Computed values

Within r2SCAN, ZrNbW₂N₄ (Pmm2) (ε_biax = -0.5% in the (001) plane) is found to have a unit cell dimension a of 2.938 Å, a b-axis lattice constant of 5.630 Å, a c lattice constant of 5.131 Å, a D_calc of 11.89 g/cm^3, an average nearest-neighbour interatomic distance of 2.174 Å and a shortest N–neighbor distance in the first coordination shell of 2.139 Å.